First-principles data

| compound | space group | case | method | result |
|---|---|---|---|---|
| triclinic Ho2CuGe4O12 | P-1 | temp. 600 K | r2SCAN meta-GGA | cubic anharmonicity of the forces at classical thermal amplitudes as a percentage of the harmonic term 21; percentage share of four-phonon interactions in the scattering of heat-conducting phonons 23; wave-like tunneling share of κ$_{L}$ in percent 26 |
| tetragonal Y-Pt-Al compound YPt$_{5}$Al$_{2}$ | No. 139 | - | PBEsol + SOC | TCR at 300 K 0.35 % per K; resistivity ρ at T = 77 K 2.4 μΩ-cm; 8 nm wire resistivity at 300 K along the best of three axes 39 μΩ-cm; current-weighted carrier mean free path ℓ (300 K) 21 nm; Drude scattering time τ at 300 K 27 fs; carrier thermal conductivity at 300 K according to the Wiedemann–Franz law 57 W/mK |